Calculated properties

Formula & Case & Functional & Remark & Result \\
\hline
surface reaction cyclo[CH2CH2CH2CH2CH2CH](ads) → cyclo[CH2CH2CH2CH2CHCH](ads) + H(ads) on RuAl(110) with mixed Al/Ru termination & - & RPBE//rev-vdW-DF2 & not checked against measurements & energy change of the surface reaction, each species adsorbed on its own -0.54 eV \\
α-AlF3(01-12) at its fivefold-coordinated site & ligand transfer F* + SiCl4 → Cl* + SiFCl3, which hands Cl to a top Al atom (originally bonded to 5 F; already with 1 Cl in place of as many F), 1.92 nm² surface cell & HSE06-D3(BJ)//r²SCAN+rVV10 & not checked against measurements; other bonds change too; the ligand ends on another atom & ΔE (separated reactants → separated products) -0.19 eV; E_des(product) -0.07 eV \\
splitting of chemisorbed SiHF2 into adsorbed SiF2 and a hydrogen adatom on Si-terminated Mo5Si3(110) & - & optB88-vdW//rev-vdW-DF2 & not checked against measurements & energy change of the surface reaction, each species adsorbed on its own -0.03 eV \\
CHCHCCHCHCHCCH* → CHCCHCHCHCCH* + CH* on Rh(100) & - & rev-vdW-DF2 & not checked against measurements & energy change of the surface reaction, each species adsorbed on its own -0.56 eV \\
H-covered 4H-SiC(000-1) & reaction Cl(g) + H* → HCl(g) (abstraction by a radical) at a surface C atom, 0.98 nm² cell & HSE06-D3(BJ)//r²SCAN+rVV10 & not checked against measurements & reaction energy with reactants and products at infinite separation -0.10 eV \\
Al(acac)I2* → AlI2* + acac* step on the aluminum-terminated NiAl(100) surface & acac: acetylacetonate & optB88-vdW//rev-vdW-DF2 & this method puts whole depositions too far uphill; an adsorbate has partly split & energy change of the surface reaction, each species adsorbed on its own 0.10 eV \\
CCHCHCCO* → CCHCHC* + CO* on Pt(111) & - & r²SCAN+rVV10//rev-vdW-DF2 & not checked against measurements & energy change of the surface reaction, each species adsorbed on its own -0.96 eV \\
Si2H6* splitting into 2 SiH3* on Si-terminated NbSi2(10-12) precovered with 13.7 Si per nm² & surface cell area 1.53 nm² & RPBE//rev-vdW-DF2 & not checked against measurements; the layer has a lower arrangement that the search missed & energy change of the surface reaction, each species adsorbed on its own -1.13 eV \\
clean InN(0001)-(2×2) with In adatoms & reaction PH3(g) → PH2* + H* (dissociative adsorption; PH2 goes to the In rest atom and H to the In adatom) at an adatom and the nearest rest atom (bare In and bare In), 1.30 nm² surface cell & HSE06-D3(BJ)//r²SCAN+rVV10 & not checked against measurements; its electronic state is in doubt & E(product) − E(separated reactants) -1.51 eV \\
the reaction SiClI2* → SiClI* + I* on Si-terminated HfSi(210) (axes b < c < a) & - & optB88-vdW//rev-vdW-DF2 & not checked against measurements & energy change of the surface reaction, each species adsorbed on its own -0.29 eV \\
the reaction Si3H8* → SiH3SiH2SiH2* + H* on Si-terminated IrSi(011) (axes b < a < c) precovered with 7.6 Si per nm² & 1.57 nm² cell & r²SCAN+rVV10//rev-vdW-DF2 & not checked against measurements & energy change of the surface reaction, each species adsorbed on its own -1.27 eV \\
clean monoclinic HfO2(-111) & reaction SiMe3Cl → SiMe3* + Cl* (dissociative adsorption), 1.31 nm² surface cell & ωB97M-V//r²SCAN+rVV10 & not checked against measurements; the product has a lower form & E(product) − E(separated reactants) -2.37 eV \\
reaction dmap* → CH3CHCH2N(CH3)CH3* + O* on Al/Cu-terminated θ-CuAl2(101) & dmap: 1-dimethylamino-2-propoxide & optB88-vdW//rev-vdW-DF2 & not checked against measurements & energy change of the surface reaction, each species adsorbed on its own -0.81 eV \\
Ge(111) with one H on each top Ge atom & etch step (*Ge)2GeI2 → the surface without it + GeI2(g) (GeI2 leaving; once the site has reacted with 1 HI), 1.25 nm² surface cell & rev-vdW-DF2//r²SCAN+rVV10 & r2SCAN+rVV10 missed its lab check on desorption & energy change of reaction through to fully separated products 1.46 eV \\
IrO2(110) at zero adsorbate coverage & etch step *OH + *OH → *O + H2O(g) (H2O forming from OH and a neighbouring OH; once the site has reacted with 2 HBr), 1.20 nm² surface cell & rev-vdW-DF2//r²SCAN+rVV10 & not checked against measurements; a structure isn't fully relaxed; its electronic state is in doubt; the initial surface may have a lower form & energy change of reaction through to fully separated products 3.24 eV \\
SiF* + H* → HF* + Si* on Ir(100) & - & rev-vdW-DF2 & not checked against measurements & energy change of the surface reaction, each species adsorbed on its own 2.15 eV \\